Q: What does DFT-HSE06 give for Vac_Mg in SrMgP₃O₂N₅ (space group No. 14) (remark: further charges may be stable)?
A: The (-2/-1) defect level above the top of the valence band is 1.07 eV and the (-2/-1) defect level below the bottom of the conduction band is 4.55 eV.